Simulation summary

Q: What does HSE06 (partly with r2SCAN force constants) + T-matrix and Boltzmann transport give for N$_\text{i}$ in 4H-SiC (4H polytype, neutral, 1 unpaired electron, 1e20 defects/cm³) (remark: the same calculation in r2SCAN missed its lab check; leaves out scattering by the defect's spin or reorientation; from a small supercell, whose images affect the defect strongly)?
A: The average phonon-defect scattering rate at 2 THz is 0.23 ns⁻¹, the average phonon-defect scattering rate at 3 THz is 1.5 ns⁻¹, the average phonon-defect scattering rate at 4 THz is 7.3 ns⁻¹, the average phonon-defect scattering rate at 6 THz is 140 ns⁻¹, the average phonon-defect scattering rate at 8 THz is 120 ns⁻¹ and the average phonon-defect scattering rate at 12 THz is 80 ns⁻¹.